Computed values

## Zr3TiC2Ga2 (space group P3m1)
r²SCAN results
near-Fermi-level density of states (DOS, window half-width ≈ 0.2 eV): 0.325 states/eV per atom
Voigt–Reuss–Hill shear modulus: 97.41 GPa
Hill-averaged Young's modulus: 236.1 GPa
second-order elastic constant C11: 284.3 GPa
second-order elastic constant C12: 70.68 GPa
second-order elastic constant C13: 71.23 GPa